* InGaZnO4 in a low-density amorphous state at 4.75 g/cm³, O atom (bonded to 1 In, 1 Ga and 2 Zn at 1.89 to 2.13 Å), quenched sample no. 1, free of defects: r²SCAN with semicore states (remark: such values missed their lab check; a learned potential made the glass) ¹⁷O QCC (C_Q) 3.17 MHz
* aluminum nitride (AlN), S_{N}, ground-state structure at each charge state q: DFT-HSE06 (remark: not checked against measurements) relaxation volume for q = +1, EF at the VBM 12.2 Å3, relaxation volume in charge state +1 with the Fermi level at the conduction band minimum 19.2 Å3, sensitivity of the defect formation energy to biaxial tensile strain in the (001) plane, charge state +1, electron chemical potential at the VBM -140 meV/%, slope of defect formation energy vs. tensile strain, uniaxial stress along [100], charge +1, Fermi level at the valence band edge -50 meV/%
* HfO2:Al,F (antipolar Pbca, Al = 12.5% of cations, F = 6.25% of anions), fully relaxed Hf28Al4O60F4 supercell, one special quasi-random structure: HSE06 on r²SCAN+rVV10 geometries (remark: not checked against measurements; a more distorted form of the stress-free polar phase is lower) ΔE vs. Pca2_1 2.2 meV per formula unit
* a-Al2O3 (7.2 OH/nm²), reaction O-[C2H5]* + MoO2Cl2 → O-MoOCl2(O[C2H5])* at a full inhibitor layer of iodoethane (bound by EtI + H* → C2H5* + HI; 4.5 per nm²), less one molecule per cell,, at a gas pressure of 10 Pa, in a 1.11 nm² simulation cell: transition-state theory on optB88-vdW//r²SCAN+rVV10 (remark: not checked against measurements; one patch of a glass that a learned potential made; the slab has a lower form; with estimated vibrations) log10[k(400 °C)/s⁻¹] for the adsorbed precursor state reacting -5.2
* interstitial O at the asymmetric 53° GB in hexagonal close-packed Ru with boundary planes (12 -10 -2 3)/(-4 -6 10 13), ML-potential energy ranking 65 of 161 (1 = lowest energy), solute loading 0.77 atoms per nm²: DFT-PBEsol (remark: not checked against measurements) E_seg relative to the most stable site in bulk Ru (negative if bound) -1.11 eV
* gas-phase ion-pair formation e⁻ + TeCl(OiPr) → Te(OiPr)⁺ + Cl⁻ + e⁻: B2GP-PLYP-D3(BJ)//ωB97X-D3(BJ) (remark: not checked against measurements) thermochemical threshold at 0 K 7.12 eV
* diamond cubic Si (Fd-3m), Mn on Si's site, neutral, 3 unpaired electrons, 1e20 defects/cm³: r²SCAN + T-matrix and Boltzmann transport (remark: this method missed its lab check; leaves out scattering by the defect's spin or reorientation; rough, as its electronic state depends on the k-points; sensitive to a small gap between the defect's levels) average inverse relaxation time for phonon-defect scattering at 1 THz 14 ns⁻¹, average inverse relaxation time for phonon-defect scattering at 1.5 THz 670 ns⁻¹, average inverse relaxation time for phonon-defect scattering at 2 THz 290 ns⁻¹, average inverse relaxation time for phonon-defect scattering at 3 THz 300 ns⁻¹, average inverse relaxation time for phonon-defect scattering at 4 THz 160 ns⁻¹, average inverse relaxation time for phonon-defect scattering at 6 THz 130 ns⁻¹
* beta-Si3N4 (P63/m), Ge on N's site, charge -2, spin 1/2, on the N site with 3 Si at a mean 1.74 Å, about Cs symmetry, nucleus: Ge with 3 Si at 2.19 to 2.22 Å, part of the defect, 2.19 Å from the atom with the most spin: r²SCAN on HSE06 geometries (remark: this charge is never the stable one) ⁷³Ge NQCC (eQV_zz/h) 51.0 MHz, spin density integrated over the atom's Voronoi cell 0.002 electrons
* gas-phase reaction HCHO → HCO + H: ωB97M(2)//PBE0-D3(BJ) (remark: not checked against measurements) ΔH_rxn at 298 K 366.3 kJ/mol
* the gas-phase dissociative electron attachment e⁻ + Pt(PF3) → Pt⁻ + PF3: PBE0-D3(BJ)//ωB97X-D3(BJ) (remark: not checked against measurements; includes a large, rough spin-orbit shift) thermochemical threshold at 0 K 1.00 eV
* gaseous ZnF(OH), name: fluoro(hydroxo)zinc: binary-encounter-Bethe (BEB) theory on Hartree-Fock orbitals with an ωB97M-V threshold (remark: not checked against measurements) peak electron-impact TICS 5.43 Å², incident electron energy at maximum ionization cross section 114 eV
* Ca-Pt compound Ca5Pt2 (No. 15), r2SCAN-relaxed structure, b < c < a: PBEsol + Boltzmann transport with a constant relaxation time (remark: the same calculation in r2SCAN missed its lab check on Hall coefficients for a constant mean free path) orientation-averaged normal Hall coefficient at 295 K (low field, negative for n-type conduction) -3.10 ×10⁻¹⁰ m³/C
* clean C54-TiSi2(001), reaction HfCp(NMe2)3 → Hf(C5H5)(NMe2)2* + NMe2* (HfCp(NMe2)3 = (cyclopentadienyl)tris(dimethylamido)hafnium), lateral cell area: 1.57 nm²: RPBE//r²SCAN+rVV10 (remark: r2SCAN+rVV10 missed its lab check on barriers; a higher saddle may lie on the way; other bonds change too; the adsorbed molecule has a nearly broken bond; the slab has a lower form) activation barrier from the adsorbed state -0.06 eV
* second transition state in the aqueous oxidation of the Si-Ge bond of Si(GeH3)F2-GeH3 (a cluster model of SiGe) by HO2⁻, 3 further explicit waters, etchant at 1 mol/L, multistep oxidation; at this point: Ge-O forms, Si-Ge breaks, O-O breaks and H transfer: B3LYP-D4/C-PCM internuclear distance of the scissile Si–Ge bond to the leaving group 2.547 Å, imaginary-mode frequency νi (magnitude) 411 cm^-1
* orthorhombic Pca2₁ Hf0.5Zr0.5O2, (111) thin film, in-plane biaxial strain -1%, one Hf16Zr16O64 quasirandom supercell, homogeneous ferroelectric switching along the Pbcm path in which O²⁻ penetrates the cation planes: HSE06 on r²SCAN+rVV10 geometries (remark: not checked against measurements) polarization reversal barrier 174.3 meV per formula unit
* clean (100)-oriented TiN surface, reaction SiMe3(NEt2) → C7H18NSi* + H* (by C-H scission, on the surface's metal atoms; SiMe3(NEt2) = (diethylamino)trimethylsilane), at a gas pressure of 10 Pa, in a 1.16 nm² simulation cell: transition-state theory on r²SCAN+rVV10 (remark: this method missed its lab check on sticking probabilities; with estimated vibrations) Arrhenius activation energy at 250 °C, relative to the adsorbed state 1.64 eV, log₁₀ of the Arrhenius prefactor for the surface reaction starting from the adsorbed state, in s⁻¹, at 250 °C 13.9, log10[k(250 °C)/s⁻¹] for the adsorbed precursor state reacting -2.0, log10(k_rev/s⁻¹) at 250 °C 3.4, log10 of the fraction of impinging molecules that react at 250 °C -12.5